(1 1 4)-oriented Sr3Zn4Ge4 surface (Immm), Ge-terminated, with Ge and SrZn beneath by r2SCAN meta-GGA → outer atoms move out from slab middle (Ge) -0.07 Å
K2Mg2AsP (P4mm), K on the Mg site (K_Mg), under the most favorable growth conditions for the defect by r²SCAN+rVV10 with HSE06 band edges (remark: further charges may be stable) → formation energy with Fermi level in mid gap 1.45 eV